{"compound": "gas-phase reaction GaCl2(O2CH) → GaCl2 + O2CH", "method": "r²SCAN-D4//PBE0-D3(BJ)", "remark": "not checked against measurements", "bond dissociation enthalpy (BDE) at 298 K [kJ/mol]": 399.9}
{"compound": "gas-phase ion-pair formation e⁻ + Al(dmae) → Al⁺ + dmae⁻ + e⁻", "system": "dmae: 2-dimethylaminoethoxo", "method": "CCSD(T)//ωB97X-D3(BJ)", "remark": "not checked against measurements", "minimum energy thermochemically required for the reaction at 0 K [eV]": 9.52}
{"compound": "carbon", "space_group": "Fd-3m", "system": "point defect Cl(C), defect charge +2, spin magnetic moment 1 μB", "method": "r²SCAN", "off-centre shift of chlorine relative to the lattice site [Å]": 0.14}
{"compound": "bare buckled-dimer Si(100)-p(2×2) + F (6.8 nm⁻²)", "system": "recoil ejection of SiF from the surface, one run with SiF recoiling as a unit at an initial 8.498 eV along the outward normal, bound to the surface by 3 Si–Si bonds, its Si starting 1.51 Å below the uppermost atom, 1.18 nm² supercell at 0 K", "method": "r²SCAN molecular dynamics", "outward z-displacement of SiF at time 102.99 fs [Å]": 3.55, "outward z-displacement of SiF at time 125.84 fs [Å]": 4.01}